First-principles data

* Mg8RhIr2 (Immm): DFT (r2SCAN) 4d orbital population per Rh atom (occupied states) 9.0, band center ε_4d − E_F of occupied Rh states -2.04 eV, 5d orbital population per Ir atom (occupied states) 8.9, band center ε_5d − E_F of occupied Ir states -2.25 eV
* RhNiLaSbP (P4/nmm, No. 129): DFT (r2SCAN) 4d orbital population per Rh atom (occupied states) 8.3, band center ε_4d − E_F of occupied Rh states -2.97 eV, 5s orbital population per Sb atom (occupied states) 1.6, band center ε_5s − E_F of occupied Sb states -10.07 eV, 5p orbital population per Sb atom (occupied states) 3.4, band center ε_5p − E_F of occupied Sb states -4.32 eV
* NiAsSe (P2₁3, No. 198): DFT (r2SCAN) 4p orbital population per Se atom (occupied states) 4.4, band center ε_4p − E_F of occupied Se states -4.35 eV
* ZnCu₃La₂ (Fmmm, No. 69): DFT (r2SCAN) 3d orbital population per Zn atom (occupied states) 9.9, band center ε_3d − E_F of occupied Zn states -7.53 eV
* Sn₄Ag₃PtBa₂ (P4̄m2, No. 115): DFT (r2SCAN) 5p orbital population per Ba atom (occupied states) 6.0, band center ε_5p − E_F of occupied Ba states -13.68 eV, 5d orbital population per Pt atom (occupied states) 9.2, band center ε_5d − E_F of occupied Pt states -3.02 eV, 4d orbital population per Ag atom (occupied states) 9.8, band center ε_4d − E_F of occupied Ag states -5.18 eV
* AgFeP2O7 (P21/c): r2SCAN+U 2p orbital population per O atom (occupied states) 5.1, O 2p-band center vs. VBM (occupied states) -3.77 eV
* Ga₃Ni₄Ba₂Ge (P4̄m2, No. 115): DFT (r2SCAN) 5p orbital population per Ba atom (occupied states) 5.9, band center ε_5p − E_F of occupied Ba states -13.27 eV, 3d orbital population per Ni atom (occupied states) 8.9, band center ε_3d − E_F of occupied Ni states -1.68 eV, 4s orbital population per Ga atom (occupied states) 1.5, band center ε_4s − E_F of occupied Ga states -6.28 eV
* Al₂Ag₃Mg (P6₃/mmc, No. 194): DFT (r2SCAN) 4d orbital population per Ag atom (occupied states) 9.8, band center ε_4d − E_F of occupied Ag states -5.91 eV, 3p orbital population per Al atom (occupied states) 2.7, band center ε_3p − E_F of occupied Al states -3.61 eV